Calculated properties

Task: estimate the r²SCAN+rVV10 result for Hf(NMe2)4 adsorbed on bare Ge(111), with adatoms and rest atoms (2×2) (coverage 0.60 per nm², intact).
Answer: shortest interfacial N-Ge bond, adsorbate N to substrate Ge 2.11 Å, largest Hf-N bond length change upon adsorption 0.141 Å and largest C-N bond length change upon adsorption 0.025 Å